DFT results

With PET-MAD-S 1.6 (machine-learned potential), we obtain for TlAgSnFCl5 (space group Imm2) (remark: doubtful: the cell and its end members may not have kept one structure) an energy of mixing from Tl2SnFCl5 and Ag2SnFCl5 in the I4mm structure of -0.216 meV/atom.